DFT results

- Mg4ScAg (P4/mmm): DFT (PBEsol) second-order elastic constant C33 56.47 GPa, second-order elastic constant C44 49.52 GPa, intraband plasma frequency ω_p (isotropic average) 4.792 eV, ħω_p,ab 5.264 eV, intraband plasma energy for polarisation parallel to the c axis 3.670 eV, direction-averaged ρλ 12.45 10⁻¹⁶ Ω m²
- Cr3N2 (R-3m, No. 166): DFT (PBEsol) second-order elastic constant C33 763.2 GPa, second-order elastic constant C44 160.4 GPa, VRH Poisson's ratio 0.257, polycrystalline longitudinal sound velocity 9.171 km/s, transverse elastic wave velocity in the polycrystal 5.245 km/s, Θ_D (elastic) 847.6 K
- TaZr3CN3 (P4mm, No. 99): DFT (PBEsol) second-order elastic constant C33 640.5 GPa, second-order elastic constant C44 131.5 GPa, VRH Poisson's ratio 0.249, polycrystalline longitudinal sound velocity 7.443 km/s, transverse elastic wave velocity in the polycrystal 4.302 km/s, Θ_D (elastic) 627.4 K
- barium sulfide (P63/mmc, No. 194): DFT (PBEsol) second-order elastic constant C33 102.4 GPa, second-order elastic constant C44 26.77 GPa, VRH Poisson's ratio 0.280, polycrystalline longitudinal sound velocity 4.097 km/s, transverse elastic wave velocity in the polycrystal 2.265 km/s, Θ_D (elastic) 238.9 K
- NbNi2Si2 (I4/mmm, No. 139): DFT (PBEsol) second-order elastic constant C33 333.3 GPa, second-order elastic constant C44 91.98 GPa, VRH Poisson's ratio 0.316, polycrystalline longitudinal sound velocity 6.825 km/s, transverse elastic wave velocity in the polycrystal 3.539 km/s, Θ_D (elastic) 505.9 K
- GdCuO2 (P63/mmc): DFT (PBEsol) second-order elastic constant C33 264.1 GPa, second-order elastic constant C44 11.87 GPa, maximum local spin moment 6.843 Bohr magnetons, VRH Poisson's ratio 0.383
- Cd4SnTe5 (I4/mmm, No. 139): DFT (PBEsol) second-order elastic constant C33 102.3 GPa, second-order elastic constant C44 19.50 GPa, VRH Poisson's ratio 0.306, polycrystalline longitudinal sound velocity 3.458 km/s, transverse elastic wave velocity in the polycrystal 1.829 km/s, Θ_D (elastic) 201.1 K
- AlB5N6 (R3, No. 146): r2SCAN meta-GGA second-order elastic constant C33 733.0 GPa, second-order elastic constant C44 260.0 GPa, VRH Poisson's ratio 0.177, calculated Vickers hardness (empirical relation) 42.36 GPa, polycrystalline longitudinal sound velocity 14.38 km/s, transverse elastic wave velocity in the polycrystal 9.006 km/s
- TaTi2Mo5 (I4/mmm, No. 139): DFT (PBEsol) second-order elastic constant C33 351.6 GPa, second-order elastic constant C44 40.98 GPa, VRH Poisson's ratio 0.383, polycrystalline longitudinal sound velocity 5.472 km/s, transverse elastic wave velocity in the polycrystal 2.386 km/s, Θ_D (elastic) 321.6 K
- BaTlO6I (P312, No. 149): HSE06 hybrid DFT second-order elastic constant C33 86.39 GPa, second-order elastic constant C44 29.25 GPa, VRH Poisson's ratio 0.328, polycrystalline longitudinal sound velocity 4.396 km/s, transverse elastic wave velocity in the polycrystal 2.224 km/s, Θ_D (elastic) 290.7 K
- SnTi2Se6 (R-3): rVV10 second-order elastic constant C33 39.54 GPa, second-order elastic constant C44 8.96 GPa, maximum zone-centre phonon frequency ω_max of the modelled cell 261.9 cm-1, VRH Poisson's ratio 0.342
- Pd2Ga3 (P-3m1, No. 164): HSE06 hybrid DFT second-order elastic constant C33 225.2 GPa, second-order elastic constant C44 43.15 GPa, VRH Poisson's ratio 0.322, polycrystalline longitudinal sound velocity 4.628 km/s, transverse elastic wave velocity in the polycrystal 2.371 km/s, Θ_D (elastic) 312.0 K